Simulation summary

BEEF-vdW on rescaled rev-vdW-DF2 geometries run on outward diffusion of H at the Ru/Si-terminated CsCl-type RuSi(110) surface, surface coverage of 9.6 H atoms per nm², 7 per supercell, most weakly adsorbed atom going from its most favorable site no deeper than 2.15 Å to its most favorable surface site, the rest left on the surface (remark: not checked against measurements) finished: overall classical barrier height (ZPE excluded) = 0.01 eV
HSE06-D3(BJ)//r2SCAN+rVV10 run on Si(100)-(2×1):F with one F on each dimer atom, etch step (*Ge)SiF3 + F(g) → *Ge• + SiF4(g) (F• breaking the last Si-Ge back bond, from the Si side; once the site has reacted with 2 F2; Ge in place of three of the site's Si neighbours), 1.18 nm^2 surface supercell (remark: this method missed its lab check on barriers; no saddle was found; semilocal DFT tends to lower or remove radicals' barriers) finished: highest overall barrier between any state and a later state, with the desorption step counted = 0.44 eV